First-principles data

formula & symmetry & system & theory & result \\
\hline
Hf$_{5}$In & No. 123 & substitutional titanium impurity at the hafnium site ($\mathrm{Ti_{Hf}}$) (site 3 of 3), on 1 of 20 sublattice sites & r2SCAN & length of lattice vector a 3.126 Å; c 13.53 Å; ⟨d⟩ from the doped site to its 12 NNs 3.116 Å; lattice volume change on a per-atom basis -1.065 % \\
FeTa$_{2}$O$_{6}$ & No. 12 & - & PBEsol & length of lattice vector a 9.771 Å; unit-cell edge length b 3.763 Å; c 6.547 Å \\
TaMo$_{3}$ & No. 123 & substitutional tungsten impurity at the molybdenum site ($\mathrm{W_{Mo}}$) (site 1 of 4), on 1 of 24 sublattice sites & r2SCAN & length of lattice vector a 3.180 Å; c 12.79 Å; ⟨d⟩ from the doped site to its 8 NNs 2.771 Å; lattice volume change on a per-atom basis 0.066 % \\
Ge$_{2}$Si$_{3}$ & No. 15 & - & HSE06 & length of lattice vector a 12.35 Å; unit-cell edge length b 5.520 Å; c 8.731 Å; mass density 3.622 g/cm³; avg. NN distance r$_{NN}$ 2.369 Å; β (conventional cell) 135.0 ° \\
MgTi$_{2}$C & No. 194 & - & r2SCAN & length of lattice vector a 3.092 Å; c 14.93 Å; mass density 3.547 g/cm³; avg. NN distance r$_{NN}$ 2.355 Å; shortest interatomic distance 2.109 Å \\
Zr6AuBi2 & P31m & Nb substituting for Zr (11-fold site), 1 in 18 & r2SCAN & length of lattice vector a 7.888 Å; c 3.826 Å; ⟨d⟩ from the doped site to its 11 NNs 3.220 Å; lattice volume change on a per-atom basis -0.848 % \\
MgSc3N & P1 & - & r2SCAN & length of lattice vector a 3.217 Å; unit-cell edge length b 5.595 Å; c 10.72 Å \\
chalcopyrite ZnSiP$_{2}$ & No. 122 & substitutional magnesium impurity at the zinc site ($\mathrm{Mg_{Zn}}$), on 1 of 8 sublattice sites & r2SCAN & length of lattice vector a 5.409 Å; c 10.45 Å; ⟨d⟩ from the doped site to its 4 NNs 2.464 Å; lattice volume change on a per-atom basis 1.291 % \\
Sc3AlN4 & Pmmn & Ti substituting for Sc (site 1 of 3), 8.33% Ti & r2SCAN & length of lattice vector a 3.085 Å; unit-cell edge length b 4.438 Å; c 12.37 Å; ⟨d⟩ from the doped site to its 6 NNs 2.137 Å; lattice volume change on a per-atom basis -1.384 % \\
Mg5Sc3 & I4/mmm & - & r2SCAN & length of lattice vector a 5.058 Å; c 14.32 Å \\
CuIn$_{5}$ & No. 140 & - & r2SCAN & length of lattice vector a 7.007 Å; c 11.40 Å; mass density 7.567 g/cm³; avg. NN distance r$_{NN}$ 2.899 Å; shortest interatomic distance 2.850 Å \\
rhombohedral Ni$_{3}$C & - & substitutional chlorine impurity at the carbon site ($\mathrm{Cl_{C}}$), doped with 25% chlorine & r2SCAN & length of lattice vector a 4.701 Å; c 12.96 Å; ⟨d⟩ from the doped site to its 6 NNs 2.159 Å; lattice volume change on a per-atom basis 7.831 % \\
Ga$_{4}$NAs$_{2}$Sb & No. 82 & - & r2SCAN & length of lattice vector a 5.523 Å; c 10.83 Å \\
Ca$_{2}$InGaN$_{2}$ & No. 99 & substitutional tin impurity at the gallium site ($\mathrm{Sn_{Ga}}$), on 1 of 4 sublattice sites & r2SCAN & length of lattice vector a 3.637 Å; c 7.878 Å; mean nearest-neighbor distance d$_{NN}$ of the dopant site 2.017 Å; lattice volume change on a per-atom basis 1.974 % \\
Cd$_{3}$Se$_{2}$Te & No. 44 & - & HSE06 & length of lattice vector a 4.446 Å; unit-cell edge length b 13.34 Å; c 6.272 Å; mass density 5.562 g/cm³; avg. NN distance r$_{NN}$ 2.688 Å; shortest interatomic distance 2.663 Å \\
Hg3ZnS2Se2 & Cmm2 & Bi substituting for Zn, 1 in 4 & r2SCAN & length of lattice vector a 8.504 Å; unit-cell edge length b 8.482 Å; c 5.977 Å; ⟨d⟩ from the doped site to its 4 NNs 2.776 Å; lattice volume change on a per-atom basis 4.028 % \\